Computed values

[r²SCAN+rVV10] C₇H₈O₅ (#15): a-axis hole mass m_h,a = 4.2 m_e, hole mass along the b-axis = 12 m_e, hole effective mass perpendicular to the ab plane = 21 m_e
[r²SCAN+rVV10] CsK₂Ag₃P₂ (#166): m_h (∥ ab) = 0.47 m_e, hole effective mass along the c axis = 1.1 m_e
[DFT-r2SCAN] K₃InV₂O₈ (#164): m_h (∥ ab) = 3.0 m_e, hole effective mass along the c axis = 3.6 m_e
[DFT-r2SCAN] CaScPu₂O₈ (#59): a-axis hole mass m_h,a = 2.7 m_e